Simulation summary

[DFT-PBEsol] rhombohedral BaO6SrZr2 in R3m, (0001) biaxial strain, ε = +0.75%: directional harmonic mean hole mass ⟨1/mh*⟩⁻¹ = 1.319 mₑ, energy relative to the unstrained structure = 1.297 meV per atom, avg. in-plane stress (+ = tension) = 2.123 GPa
[PBE+D3(BJ)] tetragonal AgBr2F2Sb in P4mm, (001) biaxial strain, ε = +1%: strain along the (001) plane normal = -1.686 %